[HSE] orthorhombic VCrO2Br2 in Pmm2: maximum magnitude of the atomic-sphere moment μ(Cr) = 2.49 μ_B, maximum magnitude of the atomic-sphere moment μ(V) = 1.54 μ_B
[HSE] rhombohedral Mn2Fe3VP6O24 in R3: maximum magnitude of the atomic-sphere moment μ(Mn) = 4.35 μ_B, maximum magnitude of the atomic-sphere moment μ(Fe) = 4.06 μ_B
[HSE] K2WF6 in P42/mnm: maximum magnitude of the atomic-sphere moment μ(W) = 0.93 μ_B
[HSE] monoclinic C8H20Cl4CuN2O4 in P21/c: maximum magnitude of the atomic-sphere moment μ(Cu) = 0.65 μ_B
[HSE] tetragonal RhSrAsF in P4/nmm: maximum magnitude of the atomic-sphere moment μ(Rh) = 0.33 μ_B
[HSE] tetragonal Ca3Mn2CmO8 in P4mm: largest site-projected moment magnitude in the curium atomic spheres = 6.28 μ_B, maximum magnitude of the atomic-sphere moment μ(Mn) = 3.10 μ_B
[HSE] trigonal RhCoKF6 in P312: maximum magnitude of the atomic-sphere moment μ(Co) = 2.66 μ_B
[HSE] monoclinic Re2MnO8 in C2/m: maximum magnitude of the atomic-sphere moment μ(Mn) = 4.22 μ_B